Computed values

Task: estimate the HISS result for a neutral Nb vacancy defect in cubic AuNb6Ru (Pm-3, cubic) (supercell of 32 atoms).
Answer: average DOS within approximately ±0.4 eV of the Fermi level 0.548 states/eV per atom